Simulation summary

Formula & Space group & Theory & Softest optical mode frequency at q = 0 (negative if unstable) [1/cm] \\
\hline
TiCu2Al & Fm-3m & optB88-vdW & 150.5 \\